Simulation summary

Al₀.₇Zr₀.₃ON₀.₄₃ on GaN was studied in r2SCAN with hybrid band edges (remark: a learned potential made the glass; this method failed a lab check: barrier for electrons), where its conduction band offset (insulator relative to the semiconductor) equals 1.495 eV.
Within r2SCAN+rVV10 with HSE06 band edges, β-BaCu₄S₃(010) on a tetragonal TmOI(001) substrate (remark: 4f levels left out) is found to have a valence band offset ΔEv (positive if lower in the substrate) of 3.06 eV and a conduction band offset ΔEc (positive if lower in the substrate) of -0.08 eV.